Computed values

monoclinic MoNbS2Se2 (space group Cm) / TM (remark: doubtful: it includes the strain energy of another functional's geometry) / ΔE_f: -0.95 eV/atom
Ga2TeSe, neutral Te vacancy in a sheet, 32 atoms per supercell / r2SCAN / ionization potential (IP): 5.46 eV
monoclinic Mo2W3S10 (space group Cm), freestanding sheet, number of layers: 1 / rVV10 / electron affinity (EA): 4.27 eV
rhombohedral Sc2GeSe (space group R-3m), (10-10)-oriented surface, 4.4-Å-thick slab / HSE06 / D(E) averaged from about 0.2 eV below to about 0.2 eV above E_F: 0.276 states/eV per atom
monoclinic Zn3AuCa2 (space group Cm) / vdW-DF3-opt1 / calculated electronic band gap: 0.00 eV
hexagonal SnNi6Pt (space group P-6m2), neutral Ni vacancy (site 2 of 2), 24 atoms per supercell / r2SCAN / mean outward relaxation of the nearest neighbours around the defect: -0.015 Å / largest atomic shift in the host crystal: 0.168 Å
orthorhombic PdYAs (space group Pnma) / PBEsol / calculated electronic band gap: 0.00 eV
monoclinic Mo4Ti2Si5 (space group C2/c), As on the Si site (next to 6 Mo, 3 Si and 1 Ti), 1 of 20 replaced / BEEF-vdW / D(E) averaged from about 0.4 eV below to about 0.4 eV above E_F: 0.655 states/eV per atom
tetragonal W4Ta (space group I4/m), (100)-oriented surface, 7.1-Å-thick slab / r2SCAN / average distance from each atom to its closest neighbor: 2.652 Å / film thickness measured between the outermost atomic centers: 5.895 Å / shortest interatomic distance d_min: 2.581 Å
orthorhombic CdCaSrP2 (space group Cmc21) / r2SCAN / bulk modulus K: 50 GPa
monoclinic PdMnO4 (space group P21/c), Pt on the Pd site, 1 of 6 replaced / HSE06 / calculated largest gap near E_F: 1.190 eV / calculated electronic gap between occupied and empty levels: 1.190 eV / net spin magnetisation per cell: 0.000 μB / largest local magnetic moment (spin contribution): 2.671 μB
tetragonal Ni4Pt4Co (space group I4/mmm), (100)-oriented surface, 4.0-Å-thick slab / r2SCAN / net magnetic moment μ: 1.00 μB per atom